Calculated properties

## the gas-phase oxidative addition Ir(C2H4)(acac) + NH3 → IrH(C2H4)(acac)(NH2), acac: acetylacetonate
ωB97X-D3(BJ) results
reaction entropy at 298 K and 1 bar: -157.4 J/(mol K)
zero-point contribution to the reaction enthalpy: 6.5 kJ/mol